Pd(110) slab, initially bare, with Cl surface coverage of 1.2 atoms per square nanometre, 0.86 nm² cell by r2SCAN+rVV10 (remark: from a provisional projection; its electronic state is in doubt; r2SCAN+rVV10's magnetism here may be an artefact) → average Cl–Pd ICOHP of added Cl bonded to 2 Pd -1.86 eV, ⟨ICOBI⟩(Cl–Pd), added Cl, CN_Pd = 2 0.28